DFT results

Task: estimate the r2SCAN result for InCu2Rh(100) (I-4m2, #119) (5.8 Å thick film).
Answer: N(E) within ~0.2 eV of EF 0.345 states/eV per atom

Task: estimate the r2SCAN+SOC result for Ir3Si(101) (I4/mcm, #140) (4.4 Å thick film).
Answer: N(E) within ~0.2 eV of EF 1.021 states/eV per atom

Task: estimate the AM05 result for CuPt2Co (R3m, #160).
Answer: N(E) within ~0.2 eV of EF 0.862 states/eV per atom, average electron speed at the Fermi level 4.026 10⁵ m/s, spin polarisation of the electronic states near the Fermi level -51.64 % and maximum site-projected spin moment 1.839 Bohr magnetons

Task: estimate the PBEsol result for Pt5Rh2 (C2/m, #12).
Answer: N(E) within ~0.2 eV of EF 1.813 states/eV per atom